r2SCAN+rVV10 run on Ca3PdSb3 (calcium palladium antimonide) (C2/m, No. 12) finished: Ca 3d partial density of states at the Fermi level per eV per Ca atom = 0.26, Pd 4d partial density of states at the Fermi level per eV per Pd atom = 0.26, Sb 5s partial density of states at the Fermi level per eV per Sb atom = 0.035, Sb 5p partial density of states at the Fermi level per eV per Sb atom = 0.45
r2SCAN run on Pd-Ag-Au compound PdAg4Au4 (I4/mmm, No. 139) finished: Pd 4d partial density of states at the Fermi level per eV per Pd atom = 0.19, Ag 4d partial density of states at the Fermi level per eV per Ag atom = 0.044, Au 5d partial density of states at the Fermi level per eV per Au atom = 0.071
r2SCAN run on Co-Au-Zn compound CoAu3Zn4 (P4/mmm, No. 123) finished: Co 3d partial density of states at the Fermi level per eV per Co atom = 0.47, Au 5d partial density of states at the Fermi level per eV per Au atom = 0.056, Zn 3d partial density of states at the Fermi level per eV per Zn atom = 0.007
r2SCAN run on Mg5TiZn6 (Cmmm) finished: Ti 3d partial density of states at the Fermi level per eV per Ti atom = 1.71, Zn 3d partial density of states at the Fermi level per eV per Zn atom = 0.007
r2SCAN run on TiNb2AuN (titanium niobium gold nitride) (P4/mmm, No. 123) finished: Ti 3d partial density of states at the Fermi level per eV per Ti atom = 0.65, Nb 4d partial density of states at the Fermi level per eV per Nb atom = 0.76, Au 5d partial density of states at the Fermi level per eV per Au atom = 0.10, N 2p partial density of states at the Fermi level per eV per N atom = 0.056
r2SCAN run on CaAu3Ge (calcium gold germanide) (P4/nmm, No. 129) finished: Ca 3d partial density of states at the Fermi level per eV per Ca atom = 0.43, Au 5d partial density of states at the Fermi level per eV per Au atom = 0.081, Ge 4s partial density of states at the Fermi level per eV per Ge atom = 0.089, Ge 4p partial density of states at the Fermi level per eV per Ge atom = 0.32
r2SCAN run on FeNi2Ga3 (P4/mmm) finished: Fe 3d partial density of states at the Fermi level per eV per Fe atom = 0.50, Ni 3d partial density of states at the Fermi level per eV per Ni atom = 0.41, Ga 4s partial density of states at the Fermi level per eV per Ga atom = 0.032, Ga 4p partial density of states at the Fermi level per eV per Ga atom = 0.17
r2SCAN run on Ca-Mg-Au-Al compound CaMg2Au2Al2 (R-3m, No. 166) finished: Ca 3d partial density of states at the Fermi level per eV per Ca atom = 0.42, Au 5d partial density of states at the Fermi level per eV per Au atom = 0.064, Al 3p partial density of states at the Fermi level per eV per Al atom = 0.57
r2SCAN run on Zr-Mn-Zn compound Zr3Mn8Zn (P3m1, No. 156) finished: Zr 4d partial density of states at the Fermi level per eV per Zr atom = 0.81, Mn 3d partial density of states at the Fermi level per eV per Mn atom = 0.56, Zn 3d partial density of states at the Fermi level per eV per Zn atom = 0.018
r2SCAN run on Ca-Ag-In compound CaAg2In5 (Immm, No. 71) finished: Ca 3d partial density of states at the Fermi level per eV per Ca atom = 0.23, Ag 4d partial density of states at the Fermi level per eV per Ag atom = 0.045, In 5s partial density of states at the Fermi level per eV per In atom = 0.11, In 5p partial density of states at the Fermi level per eV per In atom = 0.30
r2SCAN run on Ti6BiSb (titanium bismuth antimonide) (Amm2, No. 38) finished: Ti 3d partial density of states at the Fermi level per eV per Ti atom = 0.80, Bi 6s partial density of states at the Fermi level per eV per Bi atom = 0.005, Bi 6p partial density of states at the Fermi level per eV per Bi atom = 0.080, Sb 5s partial density of states at the Fermi level per eV per Sb atom = 0.005, Sb 5p partial density of states at the Fermi level per eV per Sb atom = 0.072
r2SCAN run on La2Ir2Ge (C2/c) finished: La 5d partial density of states at the Fermi level per eV per La atom = 0.62, La 4f partial density of states at the Fermi level per eV per La atom = 0.074, Ir 5d partial density of states at the Fermi level per eV per Ir atom = 0.39, Ge 4s partial density of states at the Fermi level per eV per Ge atom = 0.033, Ge 4p partial density of states at the Fermi level per eV per Ge atom = 0.35
r2SCAN run on Ca2PdGe2 (calcium palladium germanide) (C2/m, No. 12) finished: Ca 3d partial density of states at the Fermi level per eV per Ca atom = 0.24, Pd 4d partial density of states at the Fermi level per eV per Pd atom = 0.24, Ge 4s partial density of states at the Fermi level per eV per Ge atom = 0.019, Ge 4p partial density of states at the Fermi level per eV per Ge atom = 0.44
r2SCAN run on IrPd2Pt3 (C2/m) finished: Ir 5d partial density of states at the Fermi level per eV per Ir atom = 2.01, Pd 4d partial density of states at the Fermi level per eV per Pd atom = 1.31, Pt 5d partial density of states at the Fermi level per eV per Pt atom = 1.46
r2SCAN run on Fe2GaInRh2Ti2 (P-4m2, No. 115) finished: Ga 4p partial density of states at the Fermi level per eV per Ga atom = 0.19
r2SCAN run on BaCaGa2Si2 (barium calcium gallium silicide) (P63/mmc, No. 194) finished: Ba 5d partial density of states at the Fermi level per eV per Ba atom = 0.70, Ca 3d partial density of states at the Fermi level per eV per Ca atom = 0.43, Ga 4s partial density of states at the Fermi level per eV per Ga atom = 0.022, Ga 4p partial density of states at the Fermi level per eV per Ga atom = 0.25, Si 3p partial density of states at the Fermi level per eV per Si atom = 0.19
r2SCAN run on Sc2NH2 (P-3m1) finished: Sc 3d partial density of states at the Fermi level per eV per Sc atom = 0.68, N 2p partial density of states at the Fermi level per eV per N atom = 0.043, H 1s partial density of states at the Fermi level per eV per H atom = 0.005
r2SCAN run on Co-Ru compound CoRu (Pmma, No. 51) finished: Co 3d partial density of states at the Fermi level per eV per Co atom = 0.91, Ru 4d partial density of states at the Fermi level per eV per Ru atom = 0.90
r2SCAN run on Mg4IrPdIn2 (P-6m2) finished: Ir 5d partial density of states at the Fermi level per eV per Ir atom = 0.57, Pd 4d partial density of states at the Fermi level per eV per Pd atom = 0.18, In 5s partial density of states at the Fermi level per eV per In atom = 0.067, In 5p partial density of states at the Fermi level per eV per In atom = 0.80
r2SCAN run on Ti-Cr-Ru compound Ti4CrRu3 (P4/mmm, No. 123) finished: Ti 3d partial density of states at the Fermi level per eV per Ti atom = 0.47, Cr 3d partial density of states at the Fermi level per eV per Cr atom = 0.90, Ru 4d partial density of states at the Fermi level per eV per Ru atom = 0.17
r2SCAN run on Nb-Os-Pt compound Nb6OsPt (Pm-3, No. 200) finished: Nb 4d partial density of states at the Fermi level per eV per Nb atom = 0.60, Os 5d partial density of states at the Fermi level per eV per Os atom = 0.20, Pt 5d partial density of states at the Fermi level per eV per Pt atom = 0.43
r2SCAN run on Y-Sc-Ag-Au compound YScAgAu (F-43m, No. 216) finished: Y 4d partial density of states at the Fermi level per eV per Y atom = 0.71, Sc 3d partial density of states at the Fermi level per eV per Sc atom = 0.86, Ag 4d partial density of states at the Fermi level per eV per Ag atom = 0.058, Au 5d partial density of states at the Fermi level per eV per Au atom = 0.084
r2SCAN run on Li-Tl-Sn compound Li4Tl3Sn (I4/mmm, No. 139) finished: Tl 6s partial density of states at the Fermi level per eV per Tl atom = 0.069, Tl 6p partial density of states at the Fermi level per eV per Tl atom = 0.44, Sn 5s partial density of states at the Fermi level per eV per Sn atom = 0.057, Sn 5p partial density of states at the Fermi level per eV per Sn atom = 0.36
r2SCAN run on Y-Zn compound YZn3 (Cmcm, No. 63) finished: Y 4d partial density of states at the Fermi level per eV per Y atom = 1.09, Zn 3d partial density of states at the Fermi level per eV per Zn atom = 0.010
r2SCAN run on LaPt2B (lanthanum platinum boride) (P6222, No. 180) finished: La 5d partial density of states at the Fermi level per eV per La atom = 0.40, La 4f partial density of states at the Fermi level per eV per La atom = 0.036, Pt 5d partial density of states at the Fermi level per eV per Pt atom = 0.12, B 2p partial density of states at the Fermi level per eV per B atom = 0.20
r2SCAN run on Nb-Mo-Zn compound Nb14MoZn (P4/mmm, No. 123) finished: Nb 4d partial density of states at the Fermi level per eV per Nb atom = 1.00, Mo 4d partial density of states at the Fermi level per eV per Mo atom = 0.72, Zn 3d partial density of states at the Fermi level per eV per Zn atom = 0.041
r2SCAN run on Ti-V-Ga compound Ti3V2Ga6 (Pmmn, No. 59) finished: Ti 3d partial density of states at the Fermi level per eV per Ti atom = 1.14, V 3d partial density of states at the Fermi level per eV per V atom = 0.99, Ga 4s partial density of states at the Fermi level per eV per Ga atom = 0.016, Ga 4p partial density of states at the Fermi level per eV per Ga atom = 0.16
r2SCAN run on PdPt6Sb (palladium platinum antimonide) (P4/mmm, No. 123) finished: Pd 4d partial density of states at the Fermi level per eV per Pd atom = 1.27, Pt 5d partial density of states at the Fermi level per eV per Pt atom = 1.12, Sb 5s partial density of states at the Fermi level per eV per Sb atom = 0.29, Sb 5p partial density of states at the Fermi level per eV per Sb atom = 0.17
r2SCAN run on Zr4GeC2 (Cmcm) finished: Zr 4d partial density of states at the Fermi level per eV per Zr atom = 0.60, Ge 4s partial density of states at the Fermi level per eV per Ge atom = 0.009, Ge 4p partial density of states at the Fermi level per eV per Ge atom = 0.21, C 2p partial density of states at the Fermi level per eV per C atom = 0.12
r2SCAN run on Ta6V3Fe3C2 (Imm2) finished: Ta 5d partial density of states at the Fermi level per eV per Ta atom = 0.50, V 3d partial density of states at the Fermi level per eV per V atom = 0.82, Fe 3d partial density of states at the Fermi level per eV per Fe atom = 0.46, C 2p partial density of states at the Fermi level per eV per C atom = 0.095
r2SCAN run on Ti-Cr-Ga compound Ti2CrGa (P4/mmm, No. 123) finished: Ti 3d partial density of states at the Fermi level per eV per Ti atom = 0.40, Cr 3d partial density of states at the Fermi level per eV per Cr atom = 0.57, Ga 4s partial density of states at the Fermi level per eV per Ga atom = 0.008, Ga 4p partial density of states at the Fermi level per eV per Ga atom = 0.12
r2SCAN run on Ba2Zn3Ga4Ge (P-4m2) finished: Ba 5d partial density of states at the Fermi level per eV per Ba atom = 0.40, Zn 3d partial density of states at the Fermi level per eV per Zn atom = 0.011, Ga 4s partial density of states at the Fermi level per eV per Ga atom = 0.038, Ga 4p partial density of states at the Fermi level per eV per Ga atom = 0.43, Ge 4s partial density of states at the Fermi level per eV per Ge atom = 0.056, Ge 4p partial density of states at the Fermi level per eV per Ge atom = 0.21